Simulation summary

Compound, Case, Method, Remark, "Log10 of the rate constant in cm³ molecule⁻¹ s⁻¹ (100 °C, high-pressure limit)", "Log10 of the rate constant in cm³ molecule⁻¹ s⁻¹ (200 °C, high-pressure limit)", "Log10 of the rate constant in cm³ molecule⁻¹ s⁻¹ (300 °C, high-pressure limit)", "Log10 of the rate constant in cm³ molecule⁻¹ s⁻¹ (400 °C, high-pressure limit)"
the gas-phase protolysis WHCl5 + H2 → WH2Cl4 + HCl, -, transition-state theory with Eckart tunneling on ωB97M-V//ωB97X-D3(BJ), this method missed its lab check on rates; a lower saddle may exist, -24.6, -22.0, -20.3, -19.0
the gas-phase silylation ReCl5 + SiHCl3 → Re(SiCl3)Cl4 + HCl, -, transition-state theory with Eckart tunneling on r2SCAN-D4//ωB97X-D3(BJ), not checked against measurements; strong spin-orbit coupling is left out, -30.1, -26.9, -24.7, -23.2
the gas-phase protolysis Si(CH3)(OCH3)3 + CH3OH → Si(OCH3)4 + CH4, -, transition-state theory with Eckart tunneling on PBE0-D3(BJ)//ωB97X-D3(BJ), the same calculation in ωB97M-V missed its lab check on rates, -37.3, -32.8, -29.8, -27.6
gas-phase reaction of V(N(CH3)2)4 with N2H4 to form V(N(CH3)2)3(NH2NH) and HN(CH3)2, -, transition-state theory with Eckart tunneling on r2SCAN-D4//ωB97X-D3(BJ), "the same calculation in ωB97M-V missed its lab check on rates; part of the path wasn't followed, so the barrier may be higher", -22.2, -20.6, -19.5, -18.7
vapor-phase conversion of HfI4 to Hf(CH3CH(CH3)O)I3 by protonolysis with CH3CH(CH3)OH (byproduct HI), -, transition-state theory with Eckart tunneling on PBE0-D3(BJ)//ωB97X-D3(BJ), the same calculation in ωB97M-V missed its lab check on rates, -14.1, -14.2, -14.3, -14.3
gas-phase abstraction Rh(MeCp)(chd) + NH2 → Rh(cyclo[C(CH2)CHCHCHCH])(chd) + NH3, "chd: 1,3-cyclohexadiene", transition-state theory with Eckart tunneling on r2SCAN-D4//ωB97X-D3(BJ), not checked against measurements, -13.9, -13.9, -13.8, -13.7
vapor-phase conversion of SnH2(CH3)2 and BH3 into SnH3(CH3) and BH2CH3 by exchange of ligands, -, transition-state theory with Eckart tunneling on r2SCAN-D4//ωB97X-D3(BJ), not checked against measurements, -16.2, -15.6, -15.1, -14.8
gas-phase proton-transfer reaction IrF5I + HI → IrF4I2 + HF, -, transition-state theory with Eckart tunneling on PBE0-D3(BJ)//ωB97X-D3(BJ), "the same calculation in ωB97M-V missed its lab check on rates; overstated, as the saddle lies below the reactants; another path may be far faster; strong spin-orbit coupling is left out", -14.3, -14.0, -13.7, -13.6
formation of RuOCl2(CO)2 and N2 from RuCl2(CO)2 and N2O by gas-phase O-atom transfer, -, transition-state theory with Eckart tunneling on PBE0-D3(BJ)//ωB97X-D3(BJ), the same calculation in ωB97M-V missed its lab check on rates; a far lower saddle may exist, -28.6, -25.3, -23.1, -21.6
the gas-phase insertion Si(CH3)3(N(CH3)2) + GeH2 → CH3GeH2Si(CH3)2N(CH3)CH3, -, transition-state theory with Eckart tunneling on PBE0-D3(BJ)//ωB97X-D3(BJ), the same calculation in ωB97M-V missed its lab check on rates; may be far slower at low pressure, -20.7, -19.6, -18.8, -18.3
vapor-phase conversion of SiHBr3 and AlH3 into SiH2Br2 and AlH2Br by exchange of ligands, -, transition-state theory with Eckart tunneling on CCSD(T)//ωB97X-D3(BJ), "not checked against measurements; overstated, as the saddle lies below the reactants; its basis overbinds saddles with such heavy atoms, so the barrier is probably too low", -15.3, -14.9, -14.7, -14.5
gas-phase proton-transfer reaction BBr3 + CH3SH → BBr2SCH3 + HBr, -, transition-state theory with Eckart tunneling on PW6B95-D3(BJ)//ωB97X-D3(BJ), the same calculation in ωB97M-V missed its lab check on rates, -20.1, -18.9, -18.0, -17.4
gas-phase ligand exchange Ir(Me-amd)(CO)2 + Si2H6 → IrH(CO)2 + CH3NC(CH3)N(CH3)SiH2SiH3, "Me-amd: N,N'-dimethylacetamidinate", transition-state theory with Eckart tunneling on PBE0-D3(BJ)//ωB97X-D3(BJ), not checked against measurements, -25.4, -21.7, -20.0, -19.3
gas-phase protolysis Si(CH3)2(N(CH3)2)(NH2) + NH3 → Si(CH3)(N(CH3)2)(NH2)2 + CH4, -, transition-state theory with Eckart tunneling on ωB97M-V//ωB97X-D3(BJ), this method missed its lab check on rates, -41.9, -36.1, -32.3, -29.5
the gas-phase reaction MoOF4 + SiCl(OSiH3)3 → MoOClF3 + SiF(OSiH3)3, second reactant: a molecular model of a chloride; surface modeled: silica, transition-state theory with Eckart tunneling on PW6B95-D3(BJ)//ωB97X-D3(BJ), not checked against measurements, -23.8, -22.1, -21.0, -20.2
vapor-phase conversion of GaH(CH3)2 and SiH4 into GaH2(CH3) and SiH3CH3 by exchange of ligands, -, transition-state theory with Eckart tunneling on r2SCAN-D4//ωB97X-D3(BJ), not checked against measurements, -28.0, -25.0, -22.9, -21.5